DFT results

4H-silicon carbide in P63mc, defect pair of N in an interstitial position and a N dopant on a C site (N(i)–N(C)), most stable geometry for each charge state; DD-r²SCAN (remark: the pair may not be bound; not checked against measurements); lowest principal value of the elastic dipole (positive if it expands the crystal) (charge +2, Fermi level at the valence band top) 2.3 eV; middle principal value of the elastic dipole (positive if it expands the crystal) (charge +2, Fermi level at the valence band top) 6.9 eV; highest principal value of the elastic dipole (positive if it expands the crystal) (charge +2, Fermi level at the valence band top) 23.8 eV
disilicon dinitride oxide in Cmc21, As in an interstitial position (As(i)), lowest-energy state along the hop path; DFT-PBEsol (remark: a rival form or path lies close; not checked against measurements); lowest principal value of the elastic dipole (positive if it expands the crystal) (charge +1, Fermi level at the valence band top) -1.6 eV; middle principal value of the elastic dipole (positive if it expands the crystal) (charge +1, Fermi level at the valence band top) 3.9 eV; highest principal value of the elastic dipole (positive if it expands the crystal) (charge +1, Fermi level at the valence band top) 8.9 eV
zircon-type hafnium silicate, Zr in an interstitial position (Zr(i)), lowest-energy state along the hop path; DFT-PBEsol (remark: a rival form or path lies close; not checked against measurements); lowest principal value of the elastic dipole (positive if it expands the crystal) (charge +4, Fermi level at the valence band top) 16.0 eV; middle principal value of the elastic dipole (positive if it expands the crystal) (charge +4, Fermi level at the valence band top) 26.5 eV; highest principal value of the elastic dipole (positive if it expands the crystal) (charge +4, Fermi level at the valence band top) 36.3 eV
beta-silicon nitride, defect pair of O in an interstitial position and a Hf dopant on a Si site (O(i)–Hf(Si)), most stable geometry for each charge state; hybrid DFT (HSE06) (remark: not checked against measurements); lowest principal value of the elastic dipole (positive if it expands the crystal) (charge -2, Fermi level at the valence band top) 12.9 eV; middle principal value of the elastic dipole (positive if it expands the crystal) (charge -2, Fermi level at the valence band top) 26.5 eV; highest principal value of the elastic dipole (positive if it expands the crystal) (charge -2, Fermi level at the valence band top) 31.9 eV
MgO in Fm-3m, Rh on Mg's site, in its lowest form at each charge; DFT (r2SCAN) (remark: the supercell may bias an open shell's anisotropy; not checked against measurements); lowest principal value of the elastic dipole (positive if it expands the crystal) (charge 0) 1.6 eV; middle principal value of the elastic dipole (positive if it expands the crystal) (charge 0) 1.6 eV; highest principal value of the elastic dipole (positive if it expands the crystal) (charge 0) 9.3 eV
aluminum nitride, defect pair of a Ti dopant on an Al site and a Si dopant on an Al site (Ti(Al)–Si(Al)), most stable geometry for each charge state; hybrid DFT (HSE06) (remark: not checked against measurements); lowest principal value of the elastic dipole (positive if it expands the crystal) (charge 0) -0.1 eV; middle principal value of the elastic dipole (positive if it expands the crystal) (charge 0) 5.5 eV; highest principal value of the elastic dipole (positive if it expands the crystal) (charge 0) 8.6 eV
monoclinic zirconia in P21/c, defect pair of a Ga dopant on a Zr site and a C dopant on an O site (Ga(Zr)–C(O)), most stable geometry for each charge state; DD-r²SCAN (remark: the supercell may bias an open shell's anisotropy; not checked against measurements); lowest principal value of the elastic dipole (positive if it expands the crystal) (charge +2, Fermi level at the valence band top) -3.8 eV; middle principal value of the elastic dipole (positive if it expands the crystal) (charge +2, Fermi level at the valence band top) 3.7 eV; highest principal value of the elastic dipole (positive if it expands the crystal) (charge +2, Fermi level at the valence band top) 8.3 eV
monoclinic hafnium oxide, defect pair of a Sn dopant on a Hf site and a Lu dopant on a Hf site (Sn(Hf)–Lu(Hf)), most stable geometry for each charge state; hybrid DFT (HSE06) (remark: not checked against measurements); lowest principal value of the elastic dipole (positive if it expands the crystal) (charge -1, Fermi level at the valence band top) 3.4 eV; middle principal value of the elastic dipole (positive if it expands the crystal) (charge -1, Fermi level at the valence band top) 6.1 eV; highest principal value of the elastic dipole (positive if it expands the crystal) (charge -1, Fermi level at the valence band top) 13.7 eV
theta-alumina, defect pair of a F dopant on an O site and a F dopant on an O site (F(O)–F(O)), most stable geometry for each charge state; DFT (r2SCAN) (remark: the supercell may bias an open shell's anisotropy; not checked against measurements); lowest principal value of the elastic dipole (positive if it expands the crystal) (charge -1, Fermi level at the valence band top) 2.5 eV; middle principal value of the elastic dipole (positive if it expands the crystal) (charge -1, Fermi level at the valence band top) 9.8 eV; highest principal value of the elastic dipole (positive if it expands the crystal) (charge -1, Fermi level at the valence band top) 23.7 eV
gallium arsenide, Rh in an interstitial position (Rh(i)), most stable geometry for each charge state; hybrid DFT (HSE06); lowest principal value of the elastic dipole (positive if it expands the crystal) (charge 0) 1.7 eV; middle principal value of the elastic dipole (positive if it expands the crystal) (charge 0) 3.7 eV; highest principal value of the elastic dipole (positive if it expands the crystal) (charge 0) 7.4 eV
cubic boron arsenide in F-43m, Sc dopant on a B site (Sc(B)), most stable geometry for each charge state; hybrid DFT (HSE06) (remark: not checked against measurements); lowest principal value of the elastic dipole (positive if it expands the crystal) (charge +1, Fermi level at the valence band top) 7.6 eV; middle principal value of the elastic dipole (positive if it expands the crystal) (charge +1, Fermi level at the valence band top) 23.5 eV; highest principal value of the elastic dipole (positive if it expands the crystal) (charge +1, Fermi level at the valence band top) 23.5 eV
rhombohedral perovskite lanthanum aluminate, defect pair of a Si dopant on an Al site and a N dopant on an O site (Si(Al)–N(O)), most stable geometry for each charge state; hybrid DFT (HSE06) (remark: rough, as the host's stress is far from linear; not checked against measurements); lowest principal value of the elastic dipole (positive if it expands the crystal) (charge 0) -5.8 eV; middle principal value of the elastic dipole (positive if it expands the crystal) (charge 0) -4.4 eV; highest principal value of the elastic dipole (positive if it expands the crystal) (charge 0) -0.7 eV
cassiterite (tin dioxide), S in an interstitial position (S(i)), lowest-energy state along the hop path; DFT (r2SCAN) (remark: a rival form or path lies close; not checked against measurements); lowest principal value of the elastic dipole (positive if it expands the crystal) (charge +2, Fermi level at the valence band top) 17.1 eV; middle principal value of the elastic dipole (positive if it expands the crystal) (charge +2, Fermi level at the valence band top) 21.6 eV; highest principal value of the elastic dipole (positive if it expands the crystal) (charge +2, Fermi level at the valence band top) 28.5 eV
gallium phosphide, defect pair of a Mg dopant on a Ga site and a Cd dopant on a Ga site (Mg(Ga)–Cd(Ga)), most stable geometry for each charge state; DFT (r2SCAN) (remark: not checked against measurements); lowest principal value of the elastic dipole (positive if it expands the crystal) (charge -1, Fermi level at the valence band top) 3.4 eV; middle principal value of the elastic dipole (positive if it expands the crystal) (charge -1, Fermi level at the valence band top) 11.1 eV; highest principal value of the elastic dipole (positive if it expands the crystal) (charge -1, Fermi level at the valence band top) 11.8 eV
alpha-quartz silica, defect pair of a Mg dopant on a Si site and a Ge dopant on a Si site (Mg(Si)–Ge(Si)), most stable geometry for each charge state; DD-r²SCAN (remark: depends on the cell's size; not checked against measurements); lowest principal value of the elastic dipole (positive if it expands the crystal) (charge 0) -12.3 eV; middle principal value of the elastic dipole (positive if it expands the crystal) (charge 0) 9.3 eV; highest principal value of the elastic dipole (positive if it expands the crystal) (charge 0) 17.7 eV
diamond cubic Si in Fd-3m, S on Si's site next to interstitial Ni, in its lowest form at each charge; DFT (r2SCAN); lowest principal value of the elastic dipole (positive if it expands the crystal) (charge 0) -4.6 eV; middle principal value of the elastic dipole (positive if it expands the crystal) (charge 0) -4.3 eV; highest principal value of the elastic dipole (positive if it expands the crystal) (charge 0) 14.6 eV